Calculated properties

Formula	Space group	Functional	Result
CdCl	C2/m	r2SCAN+rVV10	lowest zone-center optical phonon frequency 33 1/cm; highest phonon frequency at Γ with the non-analytical term correction 231 1/cm
tetragonal Ba2H2ICl	P4mm	r2SCAN+rVV10	lowest zone-center optical phonon frequency 63 1/cm; highest phonon frequency at Γ with the non-analytical term correction 975 1/cm; mean infrared-active phonon frequency 101 1/cm
tetragonal Tl2ZnGeTe4	I-42m	r2SCAN+rVV10	lowest zone-center optical phonon frequency 25 1/cm; highest phonon frequency at Γ with the non-analytical term correction 233 1/cm
rhombohedral YGaS2	R-3m	r2SCAN+rVV10	lowest zone-center optical phonon frequency 52 1/cm; highest phonon frequency at Γ with the non-analytical term correction 308 1/cm; mean infrared-active phonon frequency 74 1/cm